{"formula": "CuAu", "sg": "#12", "xc": "DFT (PBE)", "E_form [eV/atom]": 0.0, "lab value": "CuAu (CuAu I, P4/mmm): formation enthalpy -17.9 kJ/mol (298 K)"}
{"formula": "ordered BiSbS₁.₅Te₁.₅", "case": "2D form", "xc": "HSE03", "computed largest energy gap near the Fermi level [eV]": 1.241, "computed energy separation between the highest filled and lowest empty states [eV]": 1.241}
{"formula": "ordered Ge₀.₅Si₀.₅O₂(010) surface", "sg": "#65", "case": "12.4 Å thick film", "xc": "PBEsol+D3(BJ)", "ionisation energy [eV]": 7.9}
{"formula": "BVO₄", "sg": "#82", "case": "F-for-O substitution, 1 out of 16", "xc": "DFT (PBEsol)", "cell length a [angstrom]": 4.891, "unit cell dimension c [angstrom]": 7.309, "⟨d_NN⟩ at the dopant site [angstrom]": 1.591}
{"formula": "orthorhombic tin selenide", "sg": "#62", "case": "2D form, number of layers: 2", "xc": "DFT-LDA", "m_h* (harmonic average over directions) [m_e]": 0.185}
{"formula": "ZrTi₂C₃", "sg": "#164", "case": "P-for-C substitution (next to 3 Ti and 3 Zr), 1 out of 12", "xc": "DFT-LDA", "D(E) averaged from about 0.4 eV below to about 0.4 eV above E_F [states/eV per atom]": 0.209}
{"formula": "r-BN", "sg": "R3m", "case": "sheet, 1 layer", "xc": "r2SCAN+rVV10", "energy of cleavage [J/m²]": 0.4}
{"formula": "ZrSnSe₄", "sg": "#12", "case": "2D form, number of layers: 4", "xc": "PBE+D3(BJ)", "work function Φ [eV]": 5.8}